Simulation summary

When Sn8Be7MnSb16 in I-4 is calculated with DFT (r2SCAN), the density is 5.44 g cm⁻³, the signed distance to the hull of all other phases (positive above) is 18 meV atom⁻¹ and the cohesive energy is 3.05 eV atom⁻¹.
We ran r2SCAN+rVV10 on the (100) surface of Cu2InAlSe2S2 in P1 and found that its surface energy is 0.62 J m⁻².
We ran DFT (r2SCAN) on the Co14FeMn (111) surface in Cmmm and found that its H2O adsorption energy (r2SCAN) is -0.65 eV, its NH3 adsorption energy (r2SCAN) is -1.00 eV and its H2O adsorption energy minus NH3 adsorption energy with the r2SCAN meta-GGA functional is 0.358 eV.
We ran DFT (r2SCAN) on Gd11InAl20O48 in F222 and found that its bulk elastic modulus is 184 GPa.
When Bi8Cu3Nd4 in P-4m2 is calculated with r2SCAN+rVV10 (remark: 4f levels left out), the calculated bandgap is 0.00 eV.
When a dilute Pb impurity in Hf6CN5 in C2/m is calculated with DFT (r2SCAN), the lead heat of solution is 5.16 eV, the enthalpy of dissolution per Pb atom at saturation is 5.16 eV and the relaxation volume of the Pb solute is 10.4 Å3.
We ran RPBE on the NiSr2Ge3 (010) surface in Fmmm and found that its non-dissociative N2 adsorption energy with the RPBE functional is -0.31 eV.
When Sn4FeLa2 in Amm2 is calculated with DFT (r2SCAN), the atomic volume is 27.1 Å³ per atom.
When olivine Mg2SiO4 is calculated with DFT (r2SCAN), the magnetic moment is 0.00 μ_B/atom.
We ran DFT (r2SCAN) on the (10-14) surface of Ba2BiSbO6 in R-3 and found that its ionization potential (IP) is 5.48 eV.
When the SnSi3 (102) surface in P-4m2 is calculated with r2SCAN+rVV10 (remark: may be polar), the surface energy is 1.25 J m⁻².
We ran the study of a defect in HSE06 (with r2SCAN's lattice and size correction) on Ge on Bi's site in Bi2O3 in P-421c and found that its HSE06 donor charge transition level below the conduction band minimum is 0.19 eV, its acceptor transition level of the defect above the valence band maximum (HSE06) is 2.56 eV and its HSE06-calculated depth ΔE of the deepest defect level from the closer of Ec and Ev is 0.19 eV.
We ran DFT (r2SCAN) on Ba3Ge2B6O16 in P-1 and found that its O2 release energy is 5.80 eV per molecule and its relative mass loss Δm/m0 for the first O2 release step is 7.3 %.
When Hg2CuBTe4 in I-4 is calculated with r2SCAN+rVV10, the density is 7.49 g cm⁻³, the signed distance to the hull of all other phases (positive above) is 88 meV atom⁻¹ and the cohesive energy is 2.73 eV atom⁻¹.
We ran the study of a defect in DD-RSH-CAM (with r2SCAN's lattice and size correction) on the As_i defect in In2Ag2SiS6 in Cc and found that its depth of the defect donor level below the conduction band edge (DD-RSH-CAM functional) is 1.32 eV, its DD-RSH-CAM acceptor transition level of the defect relative to the valence band maximum is 2.11 eV and its DD-RSH-CAM energy separation between the deepest defect level and the nearer of the VBM and CBM is 1.32 eV.
We ran HSE06 with spin-orbit coupling on Bi3Sb in R3m and found that its calculated bandgap is 0.00 eV.
When CeCaGe2 in Cmcm is calculated with r2SCAN+rVV10, the atomic volume is 24.8 Å³ per atom.
We ran DFT (r2SCAN) on NdHfIr in P4/nmm and found that its bulk elastic modulus is 107 GPa.
When the MnMoZr (101) surface in Cmcm is calculated with DFT (r2SCAN), the E_vac − EF is 3.80 eV.
When NbTi4O8 in Cm is calculated with r2SCAN+U+rVV10, the bulk elastic modulus is 105 GPa.
When Na3GeTe3 in P21/c is calculated with r2SCAN+rVV10, the density is 4.00 g cm⁻³, the signed distance to the hull of all other phases (positive above) is 11 meV atom⁻¹ and the cohesive energy is 2.92 eV atom⁻¹. Experiment gives Na3GeTe3 (monoclinic) a density of 3.91 g/cm³ (X-ray density).
When the NiFe8 (33-2) surface in C2/m is calculated with DFT (r2SCAN), the E_vac − EF is 4.13 eV.
We ran DFT (r2SCAN) on the CoWB (210) surface in Pnma and found that its r2SCAN molecular adsorption energy of H2O is -1.06 eV.
We ran DFT (r2SCAN) on the B2 RhSc (221) surface in Pm-3m and found that its E_vac − EF is 3.42 eV.